Computed values

Crystal	Space group	System	Theory	Result
CuAu-ordered GaAlAs2	P-4m2	Si on Al's site	DD-RSH-CAM	(+/0) thermodynamic transition level above the valence band edge 1.99 eV; (+/0) thermodynamic transition level below the conduction band edge 0.02 eV
ZnPtF6 (zinc platinum fluoride)	R-3	neutral platinum vacancy, Pt-rich conditions	r2SCAN meta-GGA	formation energy without structural relaxation 11.76 eV; change in net magnetisation 4 μ_B